Simulation summary

Crystal  Case  Theory  Remark  Shortest In-In distance within the cluster [Å]  Shortest distance to a surface Pt atom [Å]  Net Bader charge on the cluster [e]  Net Hirshfeld spin moment on the cluster [μB]  Adhesion energy against the free cluster frozen in this shape (positive if bound) [eV]
indium cluster containing 6 atoms, supported on platinum(111)  lowest-energy flat-lying configuration  r²SCAN+rVV10  the program warned about an electronic state  3.19  2.66  3.07  0.0  17.70